First-principles data

1. hexagonal TaNbC2 in P63/mmc, No. 194: r²SCAN theoretical density 11.09 g/cm^3, E_compound − E_competing phases -12 meV atom⁻¹, E_coh 8.09 eV/atom, total density of states (TDOS) at EF 0.17 per eV per atom